Calculated properties

Nb2InSn (Cm) by r2SCAN → calculated band gap 0.00 eV
Zn2MnWS6 (P1) by r²SCAN+rVV10 → density 5.00 g/cm³, energy above competing phases 67 meV/atom, cohesive energy 4.21 eV/atom, states at Fermi level 0.08 per eV per atom
SrAg5Bi3 (P6mm) by r2SCAN → formation energy -0.07 eV per atom
KLiLa5MoTc4O18 (101) surface (Pc) by r2SCAN (remark: may be polar) → surface energy 1.28 J/m²
Bi2Pa2NpHfO12 (C2/m) by HSE06 → volume 13.0 Å³ per atom
VO2 (Pbcn) by a test of r²SCAN+U's magnetic order (no splitting calculated) (remark: not an altermagnet) → mean altermagnetic splitting in HSE06 0.000 eV
ZnBeSi2N4 (I-4) by HSE06 → bulk modulus in HSE06 226 GPa, shear modulus in HSE06 151 GPa, Young's modulus in HSE06 370 GPa
YCo(BO3)2 (C2/c) by r²SCAN+U → formation energy -2.64 eV per atom